Formula, Space group, System, Theory, Result
TiSSe, "P-3m1, No. 164", -, rVV10, volume 21.0 Å³/atom
KScZr2O6, "I-42m, No. 121", same cell size and shape as KScTi2O6, PBE, calculated smallest direct gap 3.637 eV